At the DFT-r2SCAN level, an O atom (neighbours Zn at 1.88 Å (which has 4 O), Zn at 1.90 Å (4 O), In at 2.15 Å (5 O); 3.49 Å from the defect) at an O vacancy holding one H (charge -1; as H on metal; the missing O was bonded to 3 In and 1 Zn; nearest metals In at 2.0 Å, Zn at 2.4 Å, In at 2.4 Å, In at 2.5 Å and Zn at 2.9 Å) in amorphous In-Ga-Zn oxide (In:Ga:Zn = 2:1:3) (remark: not checked against measurements; a learned potential made the glass; metals trap two of the electrons, and in HSE06 such forms are almost never as stable as charge +1; includes a lasting rearrangement of the glass; without the cell's charged background, about 0.2 eV higher per unit of positive charge; with the core hole its sign may differ) shows an O 1s BE shift (initial state only) vs. mean O BE of the defect-free film of -0.38 eV and an initial-state O 1s core-level shift (CLS) from the same atom's binding energy in the pristine structure of -0.68 eV. According to optB88-vdW//rev-vdW-DF2, the reaction of adsorbed Hf(CH3) with adsorbed H to give adsorbed Hf and adsorbed CH4 on the Hf/N-terminated (100) surface of HfN (remark: this method puts whole depositions too far uphill) has a surface reaction energy ΔE, each adsorbate in its own cell of 0.92 eV. According to CCSD(T)//ωB97X-D3(BJ), the gas-phase dissociation SiMe3(CH2tBu) → SiMe3 + CH2tBu (remark: not checked against measurements) has a D_0 of 3.79 eV. According to DFT-PBEsol, non-polar orthorhombic HfO2 (space group Pbcn) co-doped with 3.12 cat.% Ba and 3.12 cat.% W (no applied stress, one SQS realization with cell contents Hf30BaWO64) (remark: not checked against measurements) has a computed E_g (counting any defect levels) of 2.89 eV.